Computed values

- NaBa4Sc2B8O18Cl3 in P4_2nm: r²SCAN static εr 9.5
- thoreaulite (SnTa2O6): r2SCANh static εr 62.6
- NdWBO6 in P2_1: r2SCANh static εr 12.6
- FeTa2O6 in P4_2/mnm: r2SCAN+U, with HSE06's ε∞ static εr 32.2
- Ag2CuO4 in P21/c: r2SCAN+U, with HSE06's ε∞ static εr 10.9
- ZnAl3SiN5 in Cm: r²SCAN static εr 8.6
- Cu2MnTi2O8 in Pmn2_1: r2SCAN+U, with HSE06's ε∞ static εr 19.5
- ZnSiO3 in Pnma: r²SCAN static εr 19.4
- ordered Zr0.875Ti0.125NbO3N in P1: HSE06 static εr 25.4
- BaSrTiSnO6 in F-43m: PBE0 static εr 37.9
- YAu8Sc7S16 in Pm: r2SCANh static εr 15.0
- ZnAl3As3Se in Pmn21: HSEsol static εr 10.1
- LiTaWO6 in R3: r²SCAN static εr 42.4
- LiNbO3-type MnTiO3: r2SCAN+U, with HSE06's ε∞ static εr 29.5; vs measured: MnTiO3 (R-3): static permittivity = 20.4 (ceramic, at microwave frequency)
- Ta3V5O20 in P1: r2SCAN+U static εr 48.4
- cubic ZnS: HSE06 static εr 8.3; vs measured: static permittivity = 8.6 (β, 300 K)